Computed values

PBEsol+D3 run on orthorhombic perovskite BiInO3 (100) in Pna2_1, 11.9 Å slab finished: electron affinity = 3.7 eV
WC run on Pb4SnS5 in C2/m, (110) surface, 7.8 Å film finished: electron affinity = 3.5 eV
LDA run on TeSe2 in R-3m, sheet, 1 layer finished: electron affinity = 5.2 eV
HSE06 run on Cs2CdGeTe4 in I-42m, (100) surface, 18.0 Å film finished: electron affinity = 3.8 eV
r²SCAN run on HfVO4 (100) in C2/m, 18.1 Å slab finished: electron affinity = 4.2 eV
r2SCAN+rVV10 run on 2H-CdI2, ultrathin sheet, N = 2 layers finished: electron affinity = 3.8 eV
r²SCAN run on Fr2PtI6, film with its surfaces parallel to the (111) planes, approximately 13 Å thick, indexed in the ordered unit cell, with Rb on the outermost Fr sites finished: electron affinity = 4.8 eV
LDA run on RbGaSbH in P3m1, (11-20) surface, 8.7 Å film finished: electron affinity = 2.6 eV
MS1 run on KTlCdSnTe4 (001) in I222, 12.7 Å slab finished: electron affinity = 4.1 eV
SCAN+rVV10 run on Sr2MgSb2 (100) in Cmc2_1, 9.5 Å slab finished: electron affinity = 3.0 eV
vdW-DF-cx run on Rb2MgCl2Br2 (100) in I4/mmm, 5.0 Å slab finished: electron affinity = 1.3 eV
r²SCAN run on Ag2S3 (100) in Fdd2, 9.0 Å slab finished: electron affinity = 4.6 eV
HSE06@PBE run on Ca2ZnN2 (100) in I4/mmm, 3.6 Å slab finished: electron affinity = 1.4 eV
HSE06 run on CaMgF4, (001) film, about 8 Å thick (on the ordered crystal's own axes) finished: electron affinity = 1.0 eV
r2SCAN+D3(BJ) run on RbLaSe2 (11-20) in R-3m, 17.6 Å slab finished: electron affinity = 2.1 eV
HSE06 run on Ca2BiSb in R3m, (11-20) surface, 7.3 Å film finished: electron affinity = 3.7 eV